With transition-state theory on rev-vdW-DF2//r2SCAN+rVV10, we obtain for the reaction Ru(EtCp)2 → C14H17Ru* + H* (by C-H scission; Ru(EtCp)2 = bis(ethylcyclopentadienyl)ruthenium) at a full inhibitor layer of 1-hexene (bound by BuCHCH2 → C6H11* + ½ H2; 2.7 per nm²), less one molecule per cell, on clean Cu(111) (cell footprint 1.48 nm², gas pressure set to 10 Pa) (remark: not checked against measurements; an unconfirmed saddle; with estimated vibrations) an Arrhenius activation energy of the surface reaction starting from the adsorbed state at 250 °C of 1.17 eV, a log10 of the rate constant from the adsorbed state in s⁻¹ at 250 °C of 2.6, a log10 of the rate constant of the reverse reaction in s⁻¹ at 250 °C of 5.1 and a log10 γ (γ = reaction probability per collision) at 250 °C of -6.7.